DFT results

At the r²SCAN level, a (10-10) slab of ZnTa$_2$O$_6$ (zinc tantalate) in P321 shows a γ$_{surf}$ of 1.22 J m-2.
At the r²SCAN level, a (0 1 0) slab of Nb$_3$V$_7$O$_{20}$ in P1 shows a γ$_{surf}$ of 0.99 J m-2.
At the r²SCAN level, the (001) surface of NdCu3Ni4O12 in Immm shows a γ$_{surf}$ of 1.04 J m-2.
According to r2SCAN+rVV10, the monoclinic PbCdI4(010) surface in P21/c has a γ$_{surf}$ of 0.15 J m-2.
According to r²SCAN, a (0 0 1) slab of Zn$_7$MnV$_{16}$O$_{48}$ in C2/m (remark: may be polar) has a γ$_{surf}$ of 1.20 J m-2.
At the r²SCAN level, the (010) surface of Na3CrO4 in Pmn21 shows a γ$_{surf}$ of 0.41 J m-2.
At the r2SCAN+U level, a (10-12) slab of MgMnTeO$_6$ in P312 (remark: may be polar) shows a γ$_{surf}$ of 1.14 J m-2.
According to r2SCAN+rVV10, a (0 1 1) slab of TaVO$_4$ in P2$_1$2$_1$2 has a γ$_{surf}$ of 1.31 J m-2.
At the r²SCAN level, a (1 0 0) slab of Zr$_3$Ga in Pmma shows a γ$_{surf}$ of 1.66 J m-2.
According to GGA-PBEsol, the (001) surface of AcNi2As2 in Pnma (no spin) has a γ$_{surf}$ of 1.24 J m-2.
According to r²SCAN, the (110) surface of RhAlGe in F-43m has a γ$_{surf}$ of 1.27 J m-2.
At the r²SCAN level, a (0 2 1) slab of Ca$_2$PaN$_3$ in Cmcm (remark: perhaps lowered by a distortion) shows a γ$_{surf}$ of 0.88 J m-2.
At the r²SCAN level, a (2 1 1) slab of Ca$_2$LaYGa$_2$O$_8$ in Pmc2$_1$ (remark: may be polar) shows a γ$_{surf}$ of 1.38 J m-2.
According to r²SCAN, a (0 0 1) slab of K$_4$Hf$_3$Ti$_9$N$_{16}$ in Pm has a γ$_{surf}$ of 0.43 J m-2.
According to r²SCAN, a (0 0 1) slab of Pd$_2$AlTe in P4/nmm has a γ$_{surf}$ of 0.12 J m-2.
At the GGA-PBEsol level, a (1 1 0) slab of MgPt$_4$Sn$_7$ in I-42m shows a γ$_{surf}$ of 0.87 J m-2.
At the r²SCAN level, the (102) surface of TlPO3 in P-421c (remark: perhaps lowered by a distortion) shows a γ$_{surf}$ of 0.25 J m-2.
At the r²SCAN level, a (10-12) slab of Sc$_4$InN$_3$ in P6$_3$/mmc shows a γ$_{surf}$ of 1.66 J m-2.
At the r²SCAN level, a (10-11) slab of TiWN$_2$ in P-6m2 shows a γ$_{surf}$ of 2.69 J m-2.
According to r²SCAN, a (11-22) slab of hexagonal barium titanate in P6$_3$/mmc has a γ$_{surf}$ of 1.29 J m-2.
According to GGA-PBEsol, the (10-13) surface of VRe3C2 in P63/mmc has a γ$_{surf}$ of 3.65 J m-2.
At the r²SCAN level, the (221) surface of Sr3PbN in Pm-3m (remark: perhaps lowered by a distortion) shows a γ$_{surf}$ of 0.70 J m-2.
According to r2SCAN+rVV10, the (100) surface of WSi7Se8S7F in P1 has a γ$_{surf}$ of 0.11 J m-2.
According to r2SCAN+rVV10, a (0 1 0) slab of CsZnScS$_3$ in Cmcm has a γ$_{surf}$ of 0.39 J m-2.